Computed values

- process FeCl(CO)4(g) + e⁻ → Fe(CO)4(g) + Cl⁺(g) + 2e⁻: ωB97M-V//ωB97X-D3(BJ) (remark: not checked against measurements; a ground state's spin is unsure) thermochemical threshold energy at 0 K 16.23 eV
- gas-phase ion-pair dissociation e⁻ + CrO2Br → CrOBr⁺ + O⁻ + e⁻: r2SCAN-D4//ωB97X-D3(BJ) (remark: not checked against measurements; the double hybrid and the other functionals disagree; a ground state's spin is unsure) thermochemical threshold energy at 0 K 12.65 eV
- gas-phase dissociative ionization e⁻ + ScCl2(OMe) → ScCl(OMe)⁺ + Cl + 2 e⁻: B2GP-PLYP-D3(BJ)//ωB97X-D3(BJ) (remark: not checked against measurements) thermochemical threshold energy at 0 K 11.62 eV
- process TeO2(OH)(g) + e⁻ → TeO(OH)(g) + O⁺(g) + 2e⁻: B2GP-PLYP-D3(BJ)//ωB97X-D3(BJ) (remark: not checked against measurements) thermochemical threshold energy at 0 K 16.05 eV
- gas-phase dissociative electron attachment e⁻ + ZnEt(OSiH3) → Zn(OSiH3)⁻ + C2H5: CCSD(T)//ωB97X-D3(BJ) (remark: not checked against measurements) thermochemical threshold energy at 0 K 1.03 eV
- gas-phase dissociative electron attachment e⁻ + SnMe(OH)2 → Sn(OH)2⁻ + CH3: ωB97M-V//ωB97X-D3(BJ) (remark: not checked against measurements) thermochemical threshold energy at 0 K 0.28 eV
- process TiHCl2(g) + e⁻ → TiCl2(g) + H⁺(g) + 2e⁻: B2GP-PLYP-D3(BJ)//ωB97X-D3(BJ) (remark: not checked against measurements) thermochemical threshold energy at 0 K 15.92 eV
- gas-phase ion-pair formation e⁻ + GaMe(OAc) → Ga(OAc)⁺ + CH3⁻ + e⁻: PBE0-D3(BJ)//ωB97X-D3(BJ) (remark: not checked against measurements) thermochemical threshold energy at 0 K 10.01 eV
- the gas-phase dissociative ionization e⁻ + InMe2(NHMe) → InMe(NHMe)⁺ + CH3 + 2 e⁻: CCSD(T)//ωB97X-D3(BJ) (remark: not checked against measurements) thermochemical threshold energy at 0 K 8.91 eV
- gas-phase dissociative electron attachment e⁻ + MnMe(CO)4 → Mn(CO)4 + CH3⁻: PBE0-D3(BJ)//ωB97X-D3(BJ) (remark: not checked against measurements; a ground state's spin is unsure) thermochemical threshold energy at 0 K 2.12 eV
- the gas-phase dissociative ionization e⁻ + HfOBr → HfBr⁺ + O + 2 e⁻: r2SCAN-D4//ωB97X-D3(BJ) (remark: not checked against measurements) thermochemical threshold energy at 0 K 14.69 eV
- gas-phase ion-pair dissociation e⁻ + SiO2 → SiO⁺ + O⁻ + e⁻: ωB97M-V//ωB97X-D3(BJ) (remark: not checked against measurements) thermochemical threshold energy at 0 K 14.27 eV
- Y⁺ production in the gas phase through e⁻ + YCl → Y⁺ + Cl + 2e⁻: PBE0-D3(BJ)//ωB97X-D3(BJ) (remark: not checked against measurements; a ground state's spin is unsure) thermochemical threshold energy at 0 K 11.37 eV
- process NiPr(g) + e⁻ → (CH3)2CN(g) + H⁺(g) + 2e⁻, parent molecule: isopropylnitrene: CCSD(T)//ωB97X-D3(BJ) (remark: not checked against measurements) thermochemical threshold energy at 0 K 14.75 eV
- the gas-phase dissociative electron attachment e⁻ + Cu(acac)(CNMe) → Cu(acac)⁻ + CNMe, CNMe: methyl isocyanide, acac: acetylacetonato: r2SCAN-D4//ωB97X-D3(BJ) (remark: not checked against measurements) thermochemical threshold energy at 0 K 1.69 eV
- the gas-phase dissociative ionization e⁻ + C2F5 → C2F4 + F⁺ + 2 e⁻, parent molecule: pentafluoroethyl radical: r2SCAN-D4//ωB97X-D3(BJ) (remark: not checked against measurements) thermochemical threshold energy at 0 K 20.86 eV
- loss of F⁻ from TiFCl on gas-phase electron attachment to leave neutral TiCl: ωB97M-V//ωB97X-D3(BJ) (remark: not checked against measurements) thermochemical threshold energy at 0 K 3.05 eV
- electron-induced breakup of a free Hf(SiCl3)Cl3 molecule into structurally rearranged Hf(SiCl3)Cl2⁺, a neutral chlorine atom and 2 outgoing electrons: PBE0-D3(BJ)//ωB97X-D3(BJ) (remark: not checked against measurements) thermochemical threshold energy at 0 K 11.50 eV
- gas-phase dissociative electron attachment e⁻ + Ni(MeCp)F → NiF + MeCp⁻: ωB97M-V//ωB97X-D3(BJ) (remark: not checked against measurements) thermochemical threshold energy at 0 K 1.88 eV
- the gas-phase dissociative electron attachment e⁻ + AlMe3(NH3) → AlMe3⁻ + NH3: B2GP-PLYP-D3(BJ)//ωB97X-D3(BJ) (remark: not checked against measurements) thermochemical threshold energy at 0 K 1.09 eV
- the gas-phase ion-pair formation e⁻ + VO(OMe) → VO⁺ + OCH3⁻ + e⁻: r2SCAN-D4//ωB97X-D3(BJ) (remark: not checked against measurements) thermochemical threshold energy at 0 K 9.88 eV
- the gas-phase dissociative electron attachment e⁻ + CH2 → CH + H⁻: CCSD(T)//ωB97X-D3(BJ) (remark: not checked against measurements) thermochemical threshold energy at 0 K 3.56 eV
- the gas-phase dissociative ionization e⁻ + ZnH(NH2) → ZnH + NH2⁺ + 2 e⁻: ωB97M-V//ωB97X-D3(BJ) (remark: not checked against measurements) thermochemical threshold energy at 0 K 14.74 eV
- gas-phase ion-pair dissociation e⁻ + BCl3(PH3) → BCl2(PH3)⁺ + Cl⁻ + e⁻: B2GP-PLYP-D3(BJ)//ωB97X-D3(BJ) (remark: not checked against measurements) thermochemical threshold energy at 0 K 6.97 eV